Task: estimate the DFT (r2SCAN) result for BaSrCd2O2S2 (P3m1).
Answer: occupation n_3p per S atom 5.3 and sulfur 3p band centre (filled states only, valence band top at zero) -1.62 eV

Task: estimate the DFT (r2SCAN) result for Sc6C2NS3 (C2/m).
Answer: mean Bader basin volume V_Bader of Sc 9.7 Å3, mean Bader basin volume V_Bader of C 17.8 Å3, mean Bader basin volume V_Bader of N 16.0 Å3 and mean Bader basin volume V_Bader of S 22.9 Å3

Task: estimate the DFT (r2SCAN) result for BaPaNbO6 (P-31c).
Answer: Vzz at the Ba nucleus -2.45 ×10²¹ V/m², asymmetry parameter of the electric field gradient at Ba 0.00, Ba NQCC (absolute value) 14.0 MHz, highest-frequency Ba NQR line 6.98 MHz, Vzz at the Pa nucleus 39.4 ×10²¹ V/m² and asymmetry parameter of the electric field gradient at Pa 0.00

Q: What does DFT (r2SCAN) give for Tb2Fe17C3 (R-3m)?
A: The density of states at the Fermi energy is 0.51 per eV per atom.

Q: What does DFT (r2SCAN) give for SrNiOS (P4/nmm)?
A: The energy offset ΔE to the next same-spin valence band is 0.37 eV.

Task: estimate the r2SCAN+rVV10 shifted to the HSE06 gap result for NaTlRuBr6 (C2).
Answer: theoretical absorption threshold measured from the band-gap energy 0.06 eV, direct absorption edge (α = 10 μm⁻¹) 1.68 eV, 589 nm absorption coefficient due to k-conserving transitions 15 per μm and maximum theoretical PV efficiency for a 0.5-micrometer-thick absorber (direct absorption only) 30.2 %

Q: What does DFT (r2SCAN) give for Sc2IrGa2 (P4/mbm)?
A: The volume per atom is 17.3 Å3/atom.

Q: What does r2SCAN+rVV10 give for FrKNaSb (P-3m1)?
A: The Sb NQCC (absolute value) is 8.34 MHz and the highest-frequency Sb NQR line is 2.50 MHz.

Q: What does r2SCAN+rVV10 give for Cs2PaUSe6 (Fm-3m)?
A: The Vzz at the Cs nucleus is 0.00 ×10²¹ V/m², the Vzz at the Se nucleus is -0.60 ×10²¹ V/m² and the asymmetry parameter of the electric field gradient at Se is 0.01.

Q: What does DFT (r2SCAN) give for MgHf5Rh6 (Immm)?
A: The Hf-5d N(EF) per eV per Hf atom is 0.57 and the Rh-4d N(EF) per eV per Rh atom is 0.48.

Q: What does DFT (r2SCAN) give for La2Rh4SnP3 (P-4m2)?
A: The density of states at the Fermi energy is 0.69 per eV per atom.

Q: What does DFT (r2SCAN) give for LiPd4HgP (P4/mmm)?
A: The shortest Pd–P distance is 2.42 Å and the shortest Li–Hg distance is 2.79 Å.